{"compound": "Ca2CrVO6", "space_group": "Ima2, orthorhombic", "method": "r2SCAN+U", "largest atomic magnetic moment [Bohr magnetons]": 2.31, "Js [T]": 0.00, "energy change from FM to the most stable non-FM ordering [meV per magnetic atom]": -98}
{"compound": "GdTiNbN4", "space_group": "Amm2, orthorhombic", "method": "r2SCAN", "largest atomic magnetic moment [Bohr magnetons]": 6.85, "Js [T]": 0.00, "magnitude of the spin polarization at the Fermi level [%]": 4, "energy change from FM to the most stable non-FM ordering [meV per magnetic atom]": 0.0}
{"compound": "MnIrPt", "space_group": "P4mm, tetragonal", "method": "r2SCAN", "largest atomic magnetic moment [Bohr magnetons]": 3.96, "Js [T]": 0.00, "magnitude of the spin polarization at the Fermi level [%]": 0.0, "energy change from FM to the most stable non-FM ordering [meV per magnetic atom]": -265}
{"compound": "Cu3MoO6", "space_group": "P-1, triclinic", "method": "r2SCAN", "remark": "the magnetic order is undecided", "largest atomic magnetic moment [Bohr magnetons]": 0.58, "Js [T]": 0.10}
{"compound": "Ba2Cu(PO4)2", "space_group": "C2/m, monoclinic", "method": "r2SCAN", "largest atomic magnetic moment [Bohr magnetons]": 0.68, "Js [T]": 0.00, "energy change from FM to the most stable non-FM ordering [meV per magnetic atom]": -15}
{"compound": "LuCuGaO4", "space_group": "R3m, rhombohedral", "method": "r2SCAN", "largest atomic magnetic moment [Bohr magnetons]": 0.67, "Js [T]": 0.00, "magnitude of the spin polarization at the Fermi level [%]": 0.0, "energy change from FM to the most stable non-FM ordering [meV per magnetic atom]": 0.0}
{"compound": "Na5Ni3O8", "space_group": "C2/m, monoclinic", "method": "r2SCAN", "remark": "the magnetic order is undecided", "largest atomic magnetic moment [Bohr magnetons]": 0.87, "Js [T]": 0.07, "energy change from FM to the most stable non-FM ordering [meV per magnetic atom]": 0.0}
{"compound": "LiMn2ScO4", "space_group": "Cmmm, orthorhombic", "method": "r2SCAN+U", "largest atomic magnetic moment [Bohr magnetons]": 4.22, "Js [T]": 0.00, "energy change from FM to the most stable non-FM ordering [meV per magnetic atom]": -66}
{"compound": "LaMnSiN3", "space_group": "Cm, monoclinic", "method": "HSE06", "largest atomic magnetic moment [Bohr magnetons]": 3.75, "Js [T]": 0.00, "energy change from FM to the most stable non-FM ordering [meV per magnetic atom]": -209}
{"compound": "Mn5Ir4Pd", "space_group": "P4/mmm, tetragonal", "method": "PBE", "largest atomic magnetic moment [Bohr magnetons]": 3.31, "Js [T]": 0.00, "magnitude of the spin polarization at the Fermi level [%]": 0.0, "energy change from FM to the most stable non-FM ordering [meV per magnetic atom]": -395}
{"compound": "NiZrWO6", "space_group": "P312", "method": "r2SCAN+U", "largest atomic magnetic moment [Bohr magnetons]": 1.75, "Js [T]": 0.00, "energy change from FM to the most stable non-FM ordering [meV per magnetic atom]": -2.7}
{"compound": "Mn2FeSe3", "space_group": "P6_3/mcm, hexagonal", "method": "r2SCAN+rVV10", "largest atomic magnetic moment [Bohr magnetons]": 4.30, "Js [T]": 0.00, "energy change from FM to the most stable non-FM ordering [meV per magnetic atom]": -153}
{"compound": "VTcBr2Cl4", "space_group": "C2, monoclinic", "method": "r2SCAN+rVV10", "largest atomic magnetic moment [Bohr magnetons]": 2.05, "Js [T]": 0.00, "energy change from FM to the most stable non-FM ordering [meV per magnetic atom]": -127}
{"compound": "HgMo2F6", "space_group": "Fm-3m, cubic", "method": "r2SCAN", "largest atomic magnetic moment [Bohr magnetons]": 1.73, "Js [T]": 0.00, "energy change from FM to the most stable non-FM ordering [meV per magnetic atom]": -140}
{"compound": "Co2Ni2Zn", "space_group": "I4/mmm, tetragonal", "method": "PBEsol", "largest atomic magnetic moment [Bohr magnetons]": 1.69, "Js [T]": 0.00, "magnitude of the spin polarization at the Fermi level [%]": 0.0, "energy change from FM to the most stable non-FM ordering [meV per magnetic atom]": -5}
{"compound": "EuPtSb", "space_group": "Pnma, orthorhombic", "method": "r2SCAN", "largest atomic magnetic moment [Bohr magnetons]": 6.74, "Js [T]": 0.00, "magnitude of the spin polarization at the Fermi level [%]": 0.0, "energy change from FM to the most stable non-FM ordering [meV per magnetic atom]": -12}